{"compound": "Mg(100)", "space_group": "I4/mmm", "system": "top layer Mg, then Mg", "method": "r2SCAN meta-GGA", "surface formation energy [J m-2]": 0.79, "experimental value": "Mg (P63/mmc): mean surface energy 0.79 J/m²"}
{"compound": "Ba4Ir3O10", "space_group": "Cmce", "system": "(010) surface, ending in O over Ba and Ir", "method": "r2SCAN meta-GGA", "surface formation energy [J m-2]": 0.71}